[DFT (r2SCAN)] Al-for-Ni substitution at the Σ7 (321)[-111] STGB of CsCl-type NiAl, occupying an Ni lattice site 2.1 Å away from the interface plane, one antisite in 0.92 nm² (remark: not checked against measurements): E_seg relative to a substitutional site in bulk NiAl (negative if bound) = -0.63 eV